Formula; Case; Theory; Remark; top of the occupied states relative to that of the polar Pca2_1 phase, anion-aligned [eV]; CBO with respect to the polar Pca21 phase, aligned at the anions [eV]
monoclinic (P21/c) ZrO2 with Ca on 6.25% of the cation sites and compensating vacancies on 3.12% of the O sites; stress-free, one quasi-random Zr30Ca2O62 cell; HSE06 on r2SCAN+rVV10 geometries; "not checked against measurements; the polar phase is strongly distorted"; -0.07; -0.45
non-polar orthorhombic (Pbcn) HfO2 with Al on 6.25% of the cation sites, compensating vacancies on 1.56% of the O sites and uncompensated vacancies on 1.56% of the O sites; stress-free, one quasi-random Hf30Al2O62 cell; HSE06 on r2SCAN+rVV10 geometries; not checked against measurements; -0.24; -0.12